DFT results

At the r2SCAN+rVV10 level, initially bare Pd(100), after adsorbing 13.2 Cl per nm² (1.21 nm² cell) (remark: a rebuilt layer, which a real surface needn't reach; from a provisional projection; its electronic state is in doubt; r2SCAN+rVV10's magnetism here may be an artefact) shows a mean ICOHP of the intact back bonds to Pd before the modification (surface Pd bonded to 1 Cl of the added atoms) of -0.89 eV and a mean ICOHP of the intact back bonds to Pd after the modification (surface Pd bonded to 1 Cl of the added atoms) of -0.86 eV.